First-principles data

tetragonal SrAl$_{2}$PbO$_{6}$ (P4/mmm, no. 123) (under 2 GPa) was studied in PBE, where its calculated band gap E$_{g}$ equals 0.00 eV.

trigonal In$_{2}$Ga$_{3}$AuSb$_{6}$ (P3m1, no. 156) was studied in r²SCAN, where its near-Fermi-level density of states (DOS, window half-width ≈ 0.4 eV) equals 0.256 states/eV per atom.

Within PBEsol, gamma-Si$_{3}$N$_{4}$ (biaxial ε$_{∥}$ = -2.4%, (001) plane) is found to have a density ρ of 4.136 g/cm³, an average nearest-neighbor distance ⟨d$_{NN}$⟩ of 1.783 angstrom, a shortest N nearest-neighbour distance of 1.757 angstrom, a longest N–neighbour distance in the first coordination sphere of 1.897 angstrom and an ε$_{zz}$ (z normal to the (001) plane) of 1.755 %. In experiments on unstrained Si3N4 (γ, spinel, Fd-3m), the density is 4.03 g/cm³.

Within LDA, orthorhombic NbMo (Cmmm, no. 65) (biaxial ε$_{∥}$ = -3%, (001) plane) is found to have a longest Nb–neighbour distance in the first coordination sphere of 2.773 angstrom and an ε$_{zz}$ (z normal to the (001) plane) of 3.308 %.